compound	symmetry	case	method	total magnetic moment per atom [μB/atom]
titanium vanadium niobium oxide (TiV₂NbO₈)	Cmmm	under biaxial strain of +2.4% in the (100) plane	LDA	0.25